DFT results

ZnSnN2 (space group Cm) by PBEsol (remark: doubtful: it includes the strain energy of another functional's geometry) => ΔE relative to the Pna21 configuration 111.6 meV atom⁻¹